{"formula": "Si(001)-(2×1):H surface, apart from the reacting sites", "case": "reaction GeH3CH3(g) → GeH2CH3* + H* (dissociative adsorption) at neighbouring atoms of two dimers in one row (bare Si and bare Si), 2.36 nm² cell", "xc": "r²SCAN+rVV10", "remark": "not checked against measurements", "E_ads of the unreacted molecule (negative = bound) [eV]": -0.35, "energy of the product relative to the separated reactants [eV]": -2.63}
{"formula": "α-cristobalite SiO2(101) with 4.9 single silanols per nm²", "case": "gain peak (mostly the umbrella of CH3 bonded to Ga) in the infrared difference spectrum (after less before, reacting groups only, field normal to the surface, 20 cm-1 line width) of the step Hf-O-H* + GaMe3 → Hf-O-GaMe2* + CH4 (earlier: HfCl4 binds at O-H and loses Cl as HCl, then H2O replaces the grafted group's Cl with OH, releasing HCl (three times)), 1.6 nm² cell", "xc": "r²SCAN+rVV10", "remark": "such values missed their lab check in r2SCAN+rVV10; the product may have lower forms", "vibrational frequency in the harmonic approximation [1/cm]": 1217}
{"formula": "the reaction Al(N(CH3)2)2(Cp)* → Al(N(CH3)2)(Cp)* + N(CH3)2* on Al-terminated D023-ZrAl3(110)", "xc": "r²SCAN+rVV10//rev-vdW-DF2", "remark": "this method puts whole depositions too far uphill", "energy of reaction with all species adsorbed separately [eV]": -0.61}
{"formula": "hydroxylated β-Ga2O3(010), with 5.8 terminal OH and 5.8 bridging OH per nm²", "case": "surface O atom (bonded to Ga, and to W of the adsorbate; 0.3 Å below the adsorbate-free surface's top heavy atom) beside the adsorbed product of the step O-H* + WF6 → O-WF5* + HF, coverage 0.73 per nm²", "xc": "r²SCAN ΔSCF on r²SCAN+rVV10 geometries", "remark": "its lab check passed, but had no case like this; the product may have lower forms", "O 1s BE (vs. E_vac of the adsorbate-free surface, one-point calibration to experiment) [eV]": 536.96, "binding energy offset of the oxygen 1s photoemission peak from the substrate's own peak [eV]": 1.22, "O 1s BE shift from the substrate line (initial-state part only) [eV]": 1.25, "O 1s XPS shift due to final-state effects, measured from the substrate's own peak [eV]": -0.03}
{"formula": "anatase TiO2", "sg": "I41/amd", "case": "N on O's site, net spin 2 μB at charge +3 and 1 μB at charge +2, in a metastable form at charge +2", "xc": "HISS", "remark": "one charge is never the lowest (negative U); the host also self-traps holes; such barriers missed their lab check, and real ones can be far lower", "Marcus hole-capture barrier, q = +2 [eV]": 0.18}
{"formula": "product complex of the gas-phase protolysis TaCp(CO)4 + HCOOH → Ta(HCOO)(CO)4 + CpH", "case": "singlet", "xc": "ωB97X-D3(BJ)", "length of the Ta–C bond that is cleaved in the reaction [Å]": 2.31, "Mayer bond index of the Ta-C bond that the reaction cleaves": 2.41, "length of the H–O bond that is cleaved in the reaction [Å]": 2.51, "Mayer bond index of the H-O bond that the reaction cleaves": 0.00, "Ta–O distance (bond formed in the reaction) [Å]": 2.22, "Mayer bond index of the Ta-O bond that the reaction creates": 0.62}
{"formula": "amorphous In-Zn mixed oxide with a molar In-to-Zn ratio of 1:2", "case": "O atom (bonded to 2 In and 2 Zn at 1.95 to 2.16 Å), defect-free, quenched sample 5", "xc": "LAK on r²SCAN geometries", "remark": "such values missed their lab check; a learned potential made the glass", "C_Q(¹⁷O) [MHz]": 2.19}
{"formula": "MoSe2/In2S3 heterobilayer with polar α-In2Se3-type In2S3", "case": "2×2 on √3×√3 cells, rotated by 30°, the polar layer strained to fit, the polar layer's dipole away from MoSe2, which lies on its sixfold side", "xc": "optB86b-vdW", "remark": "not checked against measurements; rough, as the gap is nearly or fully closed", "change in electrostatic potential from the vacuum below to the vacuum above [V]": -1.198}
{"formula": "adsorbed TaF5 on Al-terminated Al3Ta(110) carrying 17.2 pre-adsorbed H per nm²", "case": "1.4 nm² cell", "xc": "optB88-vdW//rev-vdW-DF2", "remark": "the same calculation in rev-vdW-DF2 missed its lab check on clean surfaces; the surface itself rearranges; the search may have missed a lower arrangement of the layer; may include a further rebuilding of the surface; it binds differently on the clean surface", "ΔΔE_ads vs. clean surface (positive = weaker binding) [eV]": 0.90}
{"formula": "gas-phase ligand-exchange reaction RuH(O)F3 + BH3 → RuH2(O)F2 + BH2F", "xc": "ωB97M-V//ωB97X-D3(BJ)", "Eckart-barrier tunneling enhancement factor at the highest saddle point at 100 °C": 1, "Eckart-barrier tunneling enhancement factor at the highest saddle point at 200 °C": 1, "Eckart-barrier tunneling enhancement factor at the highest saddle point at 300 °C": 1, "Eckart-barrier tunneling enhancement factor at the highest saddle point at 400 °C": 1}
{"formula": "cubic Y2O3", "sg": "Ia-3", "case": "Al on Y's site next to Ge on Y's site, charge 0, spin 1/2, on the Y site with 6 O at a mean 2.28 Å and the Y site with 6 O at a mean 2.28 Å, about C1 symmetry, nucleus: O with 1 Ge at 1.86 Å and 3 Y at 2.36 to 2.47 Å, 1.86 Å from the atom with the most spin", "xc": "r²SCAN on HSE06 geometries", "remark": "this charge is never the stable one", "quadrupolar coupling constant χ of oxygen-17 [MHz]": -4.83, "spin-up minus spin-down electron count in the atom's Voronoi cell [electrons]": 0.061}
{"formula": "a-InGaZnO (In:Ga:Zn = 2:1:3)", "case": "O atom (neighbours Zn at 1.96 Å (which has 4 O), In at 2.07 Å (5 O), In at 2.16 Å (5 O), In at 2.37 Å (6 O)), defect-free, quenched sample 6, 1 eV broadening, energy scale calibrated to ZnO's measured peak", "xc": "r²SCAN with a full core hole", "remark": "not checked against measurements; a learned potential made the glass", "σ_peak (O K-edge absorption, 1st of 4 peaks) [Mb]": 0.83, "O K-edge XANES peak height (absolute cross section, 2nd of 4 peaks) [Mb]": 0.70, "oxygen K-edge X-ray absorption cross section at peak 3 of 4 [Mb]": 0.85, "O K-edge XAS intensity at the top of peak 4 of 4 (as a cross section) [Mb]": 0.38}
{"formula": "pristine C54 TiSi2(001)", "case": "C atom (in C6O5W; bonded to O and W; C-O 1.18 Å, C-W 1.99 Å; one of 3 alike) of reacted W(CO)6 (split into C6O5W (on Si and Ti) and O (on Si and Ti)), coverage 0.64 per nm²", "xc": "r²SCAN+rVV10", "remark": "the thin slab distorts; the surface is metastable, as it has a lower form; other products may be lower", "vertical position with respect to the top non-H surface atom prior to adsorption [Å]": 2.5}
{"formula": "the gas-phase silylation Ta(CH3O)5 + SiH4 → Ta(CH3O)4(SiH3) + CH3OH", "xc": "transition-state theory with Eckart tunneling on ωB97M-V//ωB97X-D3(BJ)", "remark": "not checked against measurements", "log₁₀ of the second-order rate constant (cm³ molecule⁻¹ s⁻¹) in the infinite-pressure limit at 100 °C": -32.6, "log₁₀ of the second-order rate constant (cm³ molecule⁻¹ s⁻¹) in the infinite-pressure limit at 200 °C": -28.5, "log₁₀ of the second-order rate constant (cm³ molecule⁻¹ s⁻¹) in the infinite-pressure limit at 300 °C": -25.9, "log₁₀ of the second-order rate constant (cm³ molecule⁻¹ s⁻¹) in the infinite-pressure limit at 400 °C": -24.0}
{"formula": "coherently strained Al0.25Ga0.75N on GaN(0001)", "case": "Ga atom (bonded to 4 N at 1.94 to 1.96 Å; 3.4 Å from the defect's centre; 1.6 Å into the GaN from the interface at the N face (000-1) of GaN) at interstitial H (charge +1; 2.8 Å into the GaN from the interface at the N face (000-1) of GaN) in a stack", "xc": "PBEsol ΔSCF on HSE06 geometries", "remark": "atoms' shifts narrowly missed their lab check; one small model of the interface; the alloy is an ordered stand-in", "shift in the gallium 2p core-electron binding energy from its mean inside the pristine GaN [eV]": 0.31, "Ga 2p binding energy shift due to initial-state effects, relative to the line averaged over the GaN interior before the defect is introduced [eV]": 0.29, "core-hole screening term in the gallium 2p photoemission shift from the mean line inside the GaN before the defect is introduced [eV]": 0.02}
{"formula": "sapphire (Al2O3)", "case": "Hf–Ga complex (Hf_{Al}–Ga_{Al}), charge 0, spin 1/2, about C3 symmetry, nucleus: Al with 6 O at 1.80 to 2.00 Å, 2.91 Å from the atom with the most spin, mean of 3 alike", "xc": "hybrid DFT (HSE06)", "remark": "this charge is never the stable one; the isotropic part lacks core polarization", "aluminum-27 A-tensor principal value closest to zero [MHz]": -2.15, "principal ²⁷Al hyperfine coupling of second-largest magnitude [MHz]": -3.59, "largest-magnitude principal value of the ²⁷Al hyperfine tensor [MHz]": -3.81}
{"formula": "lone V adatom on a suspended 1H-MoS2 sheet, one layer thick, where the three S columns around one ring are vacant", "case": "where it lands, in a periodic sheet of 75 atoms", "xc": "r²SCAN+rVV10", "HOMO energy relative to the vacuum level on the atom's side [eV]": -5.54, "LUMO energy relative to the vacuum level on the atom's side [eV]": -5.09}
{"formula": "subsurface O interstitial in Ru/Si-terminated RuSi(110) with the CsCl structure", "case": "the most weakly bound atom of an adsorbed layer of 9.6 O atoms/nm² (7 per cell), with the others left on the surface, most stable site up to 2.15 Å deep", "xc": "rev-vdW-DF2", "remark": "the layer reconstructs the surface, and other reconstructions may be lower; a whole plane shifted sideways, so it may depend on the slab's size; metastable, as a structure with another adatom moved lies lower", "max. host atom displacement (combined effect of all O in the cell) [Å]": 1.62, "lattice distortion energy of the host per cell, induced by all O atoms together [eV]": 6.05}
{"formula": "zinc-blende GaP", "sg": "F-43m, cubic", "case": "Si–Si complex (Si_{Ga}–Si_{Ga}), charge 0, Cs symmetry, local vibrational mode: the 2nd highest of 6", "xc": "PBEsol at r²SCAN's lattice", "remark": "the structure may be metastable in r2SCAN", "harmonic vibrational frequency (64-site supercell, single k-point) [1/cm]": 470}
{"formula": "Cl adatom on single-layer 1T-SnS2", "xc": "r²SCAN+rVV10", "remark": "not checked against measurements", "Eb of the adatom relative to the free atom (negative = bound) [eV]": -0.755}
{"formula": "cubic AsB", "sg": "F-43m, cubic", "case": "H–Be complex (H_{i}–Be_{B}), charge 0, Cs symmetry, atom: the defect's H, with 1 Be and 1 As as neighbours", "xc": "DFT (r2SCAN)", "single-atom spring constant k_max along the stiffest direction with all other atoms clamped [eV/Å²]": 12.2, "intermediate principal value of the onsite force-constant tensor Φii (all other atoms clamped) [eV/Å²]": 5.12, "on-site force constant along the softest direction (all other atoms fixed) [eV/Å²]": 1.05, "harmonic zero-point energy difference (H minus D) [meV]": 62}
{"formula": "amorphous Ga-Zn mixed oxide with a molar Ga-to-Zn ratio of 1:1", "case": "O atom (bonded to 2 Ga and 1 Zn at 1.83 to 1.94 Å), defect-free, quenched sample 5", "xc": "LAK on r²SCAN geometries", "remark": "such values missed their lab check; a learned potential made the glass", "C_Q(¹⁷O) [MHz]": 4.88}
{"formula": "bare GaN(10-10) surface", "case": "adsorbed product of the step H2 → H* + H* (H2 dissociates at a bond to H), coverage 1.01 per nm²", "xc": "r²SCAN on r²SCAN+rVV10 geometries", "remark": "the product may have lower forms", "E_vac(with adsorbate) − E_vac(without adsorbate) [eV]": -0.05}
{"formula": "HCOO adsorbed at Ru(10-15) with 2.4 nm⁻² of pre-adsorbed Me-amd", "case": "1.69 nm² cell, Me-amd: N,N'-dimethylacetamidinate", "xc": "r²SCAN+rVV10//rev-vdW-DF2", "remark": "the same calculation in rev-vdW-DF2 missed its lab check on clean surfaces; the clean surface's cell may differ in width", "ΔΔE_ads vs. clean surface (positive = weaker binding) [eV]": 0.56}
{"formula": "HfO2/SiO2 on a (110)-oriented silicon substrate", "case": "Hf atom (bonded to 5 O at 1.87 to 2.10 Å; 3.6 Å from the defect's centre; 4.0 Å into the amorphous HfO2 from the SiO2/HfO2 interface nearest the channel's lower face) at interstitial H (charge +1; 2.4 Å into the amorphous HfO2 from the SiO2/HfO2 interface nearest the channel's lower face) in a stack", "xc": "PBEsol ΔSCF on HSE06 geometries", "remark": "atoms' shifts narrowly missed their lab check; one small model of the interface; without the defect, a final state kept from drawing electrons into an empty level; a final state kept from drawing electrons into an empty level; the frozen core made Hf's shifts 21% too large in test molecules", "Hf 4f core-level shift relative to the same atom in the defect-free structure [eV]": 0.03, "ΔEB^initial(Hf 4f) vs. the same atom without the defect [eV]": 0.04, "final-state contribution to the Hf 4f core-level shift relative to the same atom without the defect [eV]": -0.01}
{"formula": "noncrystalline Ta2O5 surface with 4.7 OH per 100 Å²", "case": "etch step *Ta + *OH + HI(g) → *Ta-I + H2O(g) (HI turning OH into H2O), at a site with one Ta that starts bonded to O at 1.86, O at 1.90, O at 1.93, O at 1.97, O at 2.16 and O at 2.17 Å, 1.27 nm² cell", "xc": "r²SCAN+rVV10", "remark": "not checked against measurements; a higher saddle may lie on the way; one patch of a glass that a learned potential made; the saddle covers only a later part of the step; the surface is metastable, as it has a lower form", "activation energy Ea referenced to the path's starting point [eV]": 0.43, "transition-state energy relative to the separated reactants [eV]": -0.43}
{"formula": "(111) surface of germanium with every outermost atom terminated by a single hydrogen atom", "case": "etch step (*Ge)GeH2(OH) + HF(g) → *GeH + GeH2F(OH)(g) (HF breaking the last Ge-Ge back bond), 1.25 nm² cell", "xc": "r²SCAN+rVV10", "new Ge-H bond length in the product [Å]": 1.54}
{"formula": "Si2Zr", "sg": "Cmcm, orthorhombic", "case": "free-standing 0.93 nm diameter [001] nanowire, 15 atoms per repeat, as Zr5Si10, 300 K, current along the wire", "xc": "PBEsol on rescaled r²SCAN geometries", "remark": "not checked against measurements; partly reconstructed from the ideal cut; very sensitive to the Fermi level", "ballistic conductance Gb [G₀]": 2.21, "Sharvin conductance per unit area [×10¹⁵ S/m²]": 0.254, "ballistic conductance per unit area normalised by its bulk value": 0.674, "relative conductivity σ/σ_bulk (constant-τ approximation, same τ for both)": 0.439, "majority-spin ballistic conductance fraction G_maj/(G_maj + G_min) [%]": 51}
{"formula": "HfZrO4", "sg": "Pc", "case": "Al on Zr's site next to Y on Hf's site, polar orthorhombic phase, Hf and Zr in alternate (001) planes, charge 0", "xc": "DFT (r2SCAN)", "remark": "such values missed their lab check, which had only other elements", "defect-induced change in the 4f binding energy of one hafnium atom 3.8 Å from the center of the defect (initial-state model, relative to the perfect crystal) [eV]": -0.09, "defect-induced change in the 4f binding energy of one hafnium atom 4.5 Å from the center of the defect (initial-state model, relative to the perfect crystal) [eV]": -0.27}
{"formula": "wurtzite AlN", "case": "Zr–S complex (Zr_{Al}–S_{N}), charge +1, spin 1/2, about Cs symmetry, nucleus: Al with 3 N at 1.85 to 1.86 Å and 1 S at 2.20 Å, 3.83 Å from the atom with the most spin", "xc": "DD-PBE0 on HSE06 geometries", "²⁷Al quadrupolar coupling constant [MHz]": 11.6, "spin-up minus spin-down electron count in the atom's Voronoi cell [electrons]": 0.017}
{"formula": "layered hexagonal GaN alloyed with Zn and W (12.5% and 4.17% of the cation sublattice, respectively), flat layers imposed", "case": "stress-free, one quasi-random Ga40Zn6W2N48 cell", "xc": "DFT (PBEsol)", "remark": "not checked against measurements", "total energy relative to the wurtzite structure [meV per formula unit]": 348.4}
{"formula": "bare MgO(100)", "case": "ordered monolayer of the phosphonic acid C12H27O3P (R-PO(OH)2 → RPO3H* + H*, R = dodecyl, H* on a surface anion)", "xc": "rev-vdW-DF2", "remark": "not checked against measurements; a small difference, which magnifies errors; at one density or more, protons moved, so the layer isn't quite the equation's product; at one density or more, the molecules pull a cation off the surface, and may etch it", "differential reaction energy per molecule from 3.79 to 4.55 molecules/nm² (negative = favorable) [eV]": -5.4}